Calculated properties

In3ZnAsTe4 (P1, no. 1) / HISS / conduction-band effective mass: 0.12 m₀
WSTe (R3m) / PBEsol on HSE06 bands with spin–orbit coupling / directionally averaged electron mobility at 300 K: 327.6 cm²/Vs / electron mobility perpendicular to the c axis at 300 K: 351.6 cm²/Vs / c-axis electron mobility at 300 K: 279.7 cm²/Vs / average electron mobility μ_e parallel to the strain plane at 300 K: 351.6 cm²/Vs / out-of-plane electron mobility at 300 K under in-plane strain: 279.7 cm²/Vs / μ_p at 300 K (isotropic average): 167.9 cm²/Vs
Mg2LaAs2 (P-3m1) / SevenNet-l3i5 (machine-learned potential) / arithmetic mean of the Voigt and Reuss shear moduli: 28.54 GPa / Hill Young's modulus E_H: 73.51 GPa / elastic stiffness coefficient c11: 94.33 GPa / elastic stiffness coefficient c12: 38.89 GPa / elastic stiffness coefficient c13: 42.92 GPa / elastic stiffness coefficient c33: 82.02 GPa
Sc2Ru2Al (Immm), -0.8% biaxial strain in the (001) plane / DFT-PBEsol / lowest zone-center optical phonon frequency (negative if imaginary): 111.8 1/cm
rock-salt quicklime, -1.5% uniaxial strain along [110] / DFT (r2SCAN) / lowest zone-center optical phonon frequency (negative if imaginary): 282.8 1/cm
AlFe2Si (P4/mmm, no. 123), -2.4% biaxial strain in the (100) plane / DFT (r2SCAN) / volume per atom: 10.5 Å^3/atom
Pt7Pd (Fm-3m) / EAM (force field) / bulk modulus: 285 GPa
SnPd2Ca (R-3m, no. 166) / LDA (VWN)+SOC / mean density of states in a window of roughly ±0.2 eV centred on E_F: 0.508 states/eV per atom / avg. Fermi velocity v_F: 6.868 10⁵ m/s